Computed values

| Formula | Space group | System | Method | Remark | Substitution energy [eV] |
|---|---|---|---|---|---|
| ordered Sn0.125Ge0.125Si0.75 | Pmm2 | indium substituting for germanium, 1 in 4 | LDA | doubtful: it includes the strain energy of another functional's geometry | 0.90 |